1. TlCuAsO4 [C2/c]: DFT-r2SCAN net magnetic moment 0.00 μB/atom